First-principles data

Formula, Space group, Theory, Result
InTeI, "P3m1, trigonal", "an optimally tuned hybrid (PBE-based, with a spin-orbit correction)", "computed excess of the least direct gap over the band gap, by the optimally tuned hybrid 0.00 eV"
wurtzite-derived Mg2SbN3, Cmc21, "an optimally tuned hybrid (PBE-based, with a spin-orbit correction)", "computed excess of the least direct gap over the band gap, by the optimally tuned hybrid 0.00 eV"
InSeI, R3m, "an optimally tuned hybrid (PBE-based, with a spin-orbit correction)", "computed excess of the least direct gap over the band gap, by the optimally tuned hybrid 0.00 eV"
K2Si2O5, C2/c, an optimally tuned hybrid (PBE-based), "computed excess of the least direct gap over the band gap, by the optimally tuned hybrid 0.00 eV; tuned share of exact exchange at short range 36.9 %; spread of the Wannier function that it's tuned on 2.16 Å²"
GaGe2P, R3m, "an optimally tuned hybrid (PBE-based, with a spin-orbit correction)", "computed excess of the least direct gap over the band gap, by the optimally tuned hybrid 0.13 eV"
indium monoiodide, "Cmcm, orthorhombic", "an optimally tuned hybrid (PBE-based, with a spin-orbit correction)", "computed excess of the least direct gap over the band gap, by the optimally tuned hybrid 0.16 eV"
MgHgO2, "P63/mmc, hexagonal", "an optimally tuned hybrid (PBE-based, with a spin-orbit correction)", "computed excess of the least direct gap over the band gap, by the optimally tuned hybrid 0.29 eV"
BiGaO3, R3c, "an optimally tuned hybrid (PBE-based, with a spin-orbit correction)", "computed excess of the least direct gap over the band gap, by the optimally tuned hybrid 0.15 eV"